According to r2SCAN+rVV10, SiMe3Cl adsorbed on amorphous Ta2O5 with 4.7 OH per nm² (coverage 0.79 per nm², intact) (remark: one small patch, and a learned potential made the glass; the surface is metastable, as it has a lower form; at best metastable, as a reacted form is lower in r2SCAN+rVV10) has a slab deformation energy of 0.13 eV, a distortion energy of the adsorbate, E_dist,ads of 0.03 eV, an adsorbate-surface interaction energy E_int at the adsorbed geometry of -0.96 eV and a nonlocal vdW term of the adsorption energy of -0.42 eV.
At the LAK on r2SCAN geometries level, an O atom (bonded to 2 In, 1 Ga and 1 Zn; 3.68 Å from the defect) at an O vacancy with one H 4.1 Å away (charge -1; as H on metal; the missing O was bonded to 3 In and 1 Ga; the metals nearest to the vacant site are In at 1.6 Å, In at 1.7 Å, In at 2.5 Å, In at 3.3 Å and In at 3.4 Å) in amorphous multicomponent oxide with In, Ga and Zn cations in a mole ratio of 4:1:1 (remark: such values missed their lab check; a learned potential made the glass; it may ionize in a larger cell; metals trap two of the electrons, and in HSE06 such forms are almost never as stable as charge +1) shows a ¹⁷O quadrupolar coupling constant C_Q of 4.29 MHz.
According to LDA, perovskite SrTiO3 with 2 Ba for Sr and 2 Hf for Ti in 8 formula units (one quasi-random cell, stress-free, space group Cc, pseudocubic axes a ≤ b ≤ c) (remark: the same calculation in r2SCAN+rVV10 missed its lab check; the cell is polar, so this may be a frozen ferroelectric's response; omits the quantum motion that keeps real SrTiO3 non-polar) has a soft-mode frequency along the a axis of 95 1/cm, a b-axis soft-mode frequency of 95 1/cm, a soft-mode frequency along the c axis of 86 1/cm, a Δε_soft/ε_ion along a of 0.09, a relative contribution of the soft mode to the lattice dielectric constant along b of 0.09 and a fraction of the c-axis ionic permittivity due to the soft mode of 0.11.
At the r2SCAN on HSE06 geometries level, the Ta-Sc pair (Ta_Hf–Sc_Hf) in monoclinic hafnium oxide [P21/c] (charge -1, spin 1/2, about C1 symmetry, nucleus: O with 3 Hf at 2.13 to 2.25 Å and 1 Ta at 2.18 Å, 2.18 Å from the atom with the most spin) (remark: in a test radical the isotropic part was over 25% off the all-electron value) shows a ¹⁷O Fermi contact term of -3.39 MHz and an anisotropic part b of the ¹⁷O hyperfine interaction (A∥ = a_iso + 2b) of -4.16 MHz.
According to r2SCAN on r2SCAN+rVV10 geometries, a surface O atom (bonded to 3 La, and to Hf of the adsorbate; 0.3 Å below the adsorbate-free surface's top heavy atom) beside the adsorbed product of the step O-Hf(NEtMe)3* + H2O → O-Hf(NEtMe)2(OH)* + HNEtMe (earlier: Hf(NEtMe)4 binds at O-H and loses NEtMe as HNEtMe) on hydroxylated hexagonal La2O3(0001) with a surface OH concentration of 10.0 × 10¹⁴ cm⁻² (adsorbate coverage of 0.83 per nm²) (remark: one of several forms of this termination; the surface is metastable, as it has a lower form; the product may have lower forms) has a net Bader charge of the oxygen atom in the ground state of -1.31 e.
At the r2SCAN ΔSCF on r2SCAN+rVV10 geometries level, an N atom (bonded to 2 C and W) of intact adsorbed W(NtBu)2(NMe2)2 on bare Mo(110) (coverage 0.65 per nm²) (remark: its lab check passed, but had no case like this; partly dissociated, with a bond stretched by over 18%; at best metastable, as a reacted form is lower) shows a N 1s core-level binding energy (CLBE, Fermi-level reference, aligned to one measured peak) of 398.08 eV.
According to r2SCAN on HSE06 geometries, the Hf-Ge pair (Hf_Al–Ge_Al) in wurtzite aluminum nitride (charge -1, spin 1/2, about Cs symmetry, nucleus: Ge with 3 N at 1.99 to 2.00 Å and 1 Hf at 2.59 Å, part of the defect, 2.59 Å from the atom with the most spin) (remark: the isotropic part lacks core polarization) has an a_iso(⁷³Ge) of 84.9 MHz and an anisotropic ⁷³Ge hyperfine coupling constant b (A∥ = a + 2b) of -6.40 MHz.
According to HSE06 on r2SCAN geometries, a Ga atom (neighbours O at 1.83, 1.84, 1.88 and 1.91 Å; nearest metal Ga at 3.06 Å; 2.39 Å from the defect) at interstitial H (charge +1; as a hydroxyl; nearest metals Ga at 2.3 Å, Ga at 2.4 Å, Ga at 2.7 Å, Ga at 2.7 Å and Ga at 3.0 Å) in Ga2O3 with an amorphous structure (remark: such values missed their lab check; a learned potential made the glass) has a ⁷¹Ga QCC (C_Q) of 21.0 MHz and a quadrupole asymmetry parameter η of 0.20.
According to rev-vdW-DF2 on r2SCAN+rVV10 geometries, one scandium atom on an unsupported 1T-HfSe2 monolayer with two selenium vacancies, one on each side, at the closest possible distance (remark: the same calculation in r2SCAN+rVV10 missed its lab check; the empty opening is metastable) has an E_b at the lowest-energy site, relative to the free atom (positive = bound) of 4.09 eV and a lowest-energy-site energy with respect to an adatom on the pristine monolayer of 0.06 eV.
According to RPBE//rev-vdW-DF2, the decomposition of SiCl4* to SiCl3* + Cl* over silicon-terminated Mo3Si(110) with preadsorbed iodine (5.9 atoms/nm²) (simulation cell of 1.35 nm² in the surface plane) (remark: the layer rearranges into a higher form than its reference, and a lower one may exist; DFT didn't follow the whole path; the reactant is unbound in this method, so this means little) has an activation energy from the adsorbed reactant of 4.06 eV.
At the ωB97X-D3(BJ) level, the activated complex through which Nb(C2H5)F4 and Zn(C2H5)2 exchange ligands in the gas phase to form Nb(C2H5)2F3 and Zn(C2H5)F (reaction path with 2S+1 = 1) shows an interatomic distance R(Zn-F) of the incipient bond of 2.20 Å and a Zn–F Mayer bond order (forming bond) of 0.17.
At the r2SCAN+rVV10 level, the reaction O-H* + O-Ga(OH)2* → (O)2Ga(OH)* + H2O (condensation; following O-H* + GaMe3 → O-GaMe2* + CH4 and then O-GaMe2* + H2O → O-GaMe(OH)* + CH4 and then O-GaMe(OH)* + H2O → O-Ga(OH)2* + CH4; the grafted Ga is bonded to one O and one OH of the surface) on amorphous SiO2 with 4.1 OH per nm² (1.45 nm² cell) (remark: not checked against measurements; one patch of a glass that a learned potential made) shows a reaction energy to the separated products of 0.73 eV, an E_adsorbed products − E_reactants, before desorption of -0.35 eV and a desorption energy of the gas-phase product of 1.08 eV.
At the LAK on r2SCAN geometries level, an O atom (bonded to 1 In and 2 Ga; 3.72 Å from the defect) (the higher in coupling of 2 such) at interstitial H (charge -1; as a hydroxyl; nearest metals In at 2.4 Å, Ga at 2.6 Å, In at 2.8 Å, Ga at 3.1 Å and Ga at 3.3 Å) in a-In-Ga-O (cation ratio In:Ga = 1:1) (remark: such values missed their lab check; a learned potential made the glass; metals trap two of the electrons, and in HSE06 such forms are almost never as stable as charge +1) shows a ¹⁷O quadrupolar coupling constant C_Q of 4.36 MHz.
According to RPBE//rev-vdW-DF2, the reaction Ni(iPr-amd)2* → Ni(iPr-amd)* + iPr-amd* on Al/Ni-terminated NiAl(110) (iPr-amd: N,N'-diisopropylacetamidinate) (remark: the reactant is unbound in this method, so this means little) has an activation energy from the adsorbed reactant of 0.27 eV.
At the r2SCAN level, Au-site Cr at the energy barrier top for 1/6[11-2] shear on (111) in gold [Fm-3m] shows a chromium Bader net charge at the nearest site to the fault plane of 1.02 e, a d_min(Cr–X) at the site nearest the fault plane, X = any neighboring atom of 2.825 Å, a Bader charge on Cr in the bulk-like region far from the fault of 1.03 e, a shortest bond length of Cr in the bulk-like region away from the fault of 2.886 Å and a V_rel (far from the fault) of -1.8 Å3.
According to PBEsol ΔSCF on r2SCAN+rVV10 geometries, a C atom (bonded to 3 C and N; C-C 1.52 to 1.53 Å, C-N 1.55 Å) of intact adsorbed SiH2(NHtBu)2 on bare Si(100) in the p(2×2) buckled-dimer reconstruction (adsorbate coverage of 0.42 per nm²) (remark: its lab check passed, but had no case like this; at best metastable, as a reacted form is lower) has a C 1s core ionization energy (relative to the vacuum level of the surface with no adsorbate, calibrated using one experimental peak) of 291.60 eV.
According to optB86b-vdW on r2SCAN geometries, calcium impurity atoms dissolved in hafnium diboride [P6/mmm] (chemical potentials bounded by the elemental phases or spontaneous vacancy formation, competing compounds not considered) (remark: the same calculation in r2SCAN missed its lab check; may not be converged with the cell's size; this route is in doubt) has an equilibrium E_a for Hf-vacancy-assisted diffusion from the ground-state site, Hf-rich of 11.26 eV and a Q (V_Hf mechanism, equilibrium, B-rich, from the most stable site) of 8.14 eV.
According to r2SCAN on HSE06 geometries, the Ti-C pair (Ti_Zr–C_O) in monoclinic zirconia [P21/c] (charge +1, spin 1/2, on the O site with 3 Zr at a mean 2.09 Å, about C1 symmetry, nucleus: O with 3 Zr at 2.04 to 2.15 Å, 2.85 Å from the atom with the most spin) (remark: this charge is never the stable one) has a nuclear quadrupole coupling constant of ¹⁷O of 0.57 MHz and an atomic spin population (Voronoi partitioning) of 0.033 electrons.
At the r2SCAN+rVV10 level, 6-atom zinc cluster on the (100) surface of copper (lowest-energy flat-lying configuration) shows a smallest Zn-Zn separation within the cluster of 2.56 Å, a shortest adsorbate–Cu(surface) distance of 2.43 Å, a cluster net charge from Bader analysis of 0.60 e, a m_s of the cluster (Hirshfeld, net) of 0.0 μ_B and an energy to detach the cluster from the support with its shape held frozen (positive if bound) of 10.57 eV.
According to r2SCAN molecular dynamics, the recoil ejection of F from the surface of (10-10) surface of GaN with one F bonded to each surface Ga and one H bonded to each surface N (outward normal impulse on an outermost fluorine atom bound to 1 surface gallium atom, 0.99 nm² simulation cell at 0 K) (remark: not checked against measurements) has a threshold recoil energy of 5.93 eV and a threshold recoil energy normalized to the frozen-atom removal energy of 1.04.
At the rev-vdW-DF2//r2SCAN+rVV10 level, the reaction O-TiBr3* + H2O → O-TiBr2(OH)* + HBr (co-reactant's ligand exchange; following O-H* + TiBr4 → O-TiBr3* + HBr; the grafted Ti is bonded to one O and one OH of the surface) on hydroxylated anatase TiO2(001), with 4.7 terminal OH per nm² (1.28 nm² cell) (remark: not checked against measurements) shows a precursor-state adsorption energy before reaction (negative = bound) of -0.62 eV, a net reaction energy including product desorption, from separated reactants to separated products of 0.12 eV, an energy change from the separated reactants to the separated products, at the energetically preferred site found of -0.09 eV, a reaction energy from separated reactants to adsorbed products, before desorption of -0.21 eV and a desorption energy of the gaseous product of 0.33 eV.
According to binary-encounter-Bethe (BEB) theory on G0W0 levels//ωB97X-D3(BJ), gaseous BeBr2 (name: beryllium dibromide) (remark: not checked against measurements) has a total electron ionization cross section at 12 eV of 0.198 Å², a total electron ionization cross section at 15 eV of 1.95 Å², a total electron ionization cross section at 20 eV of 4.68 Å², a total electron ionization cross section at 30 eV of 7.84 Å², a total electron ionization cross section at 50 eV of 9.87 Å² and a total electron ionization cross section at 70 eV of 9.93 Å².
At the transition-state theory on HSE06-D3(BJ)//r2SCAN+rVV10 level, the etch step Br2(g) → Br (on a further Ge) + Br (on a further Ge), with the surface's Ge-Ge and Ge-Ge parted, and Ge-H formed (the first reaction of Br2 near the Ge-Ge back bond of (*Ge)GeBr3) on (111)-oriented germanium in which every top surface atom carries one H atom (periodic slab with a lateral area of 1.25 nm²) (remark: r2SCAN+rVV10 missed its lab check on barriers; a lower path may exist; another bond may react more easily) shows a decadic logarithm of the barrier-crossing frequency per vacant site in s⁻¹ from the gas at 1 Torr and 25 °C of -7.0, a decadic logarithm of the barrier-crossing frequency per vacant site in s⁻¹ from the gas at 1 Torr and 250 °C of -3.2, a decadic logarithm of the barrier-crossing frequency per vacant site in s⁻¹ from the gas at 1 Torr and 600 °C of -1.1, a log base 10 of the per-second reaction rate constant of the adsorbed species at 25 °C of -4.0, a log base 10 of the per-second reaction rate constant of the adsorbed species at 250 °C of 2.9 and a log base 10 of the per-second reaction rate constant of the adsorbed species at 600 °C of 6.6.
According to r2SCAN molecular dynamics, the recoil ejection of W from the surface of initially clean W(110) surface with O at a coverage of 4.7 × 10¹⁴ cm⁻² (out-of-plane outward kick to W, recoil energy 12.58 eV, surface bonds 10 W-W and 2 W-O, 1.15 Å below the highest atom, 0.85 nm² cell, T 0 K, one MD run) has a force pulling the W atom back toward the surface at 15.43 fs of 4.97 eV/Å, a force pulling the W atom back toward the surface at 32.27 fs of 2.67 eV/Å, a force pulling the W atom back toward the surface at 47.24 fs of 3.01 eV/Å, a force pulling the W atom back toward the surface at 68.24 fs of 3.43 eV/Å, a force pulling the W atom back toward the surface at 89.24 fs of 3.23 eV/Å and a force pulling the W atom back toward the surface at 116.24 fs of 3.43 eV/Å.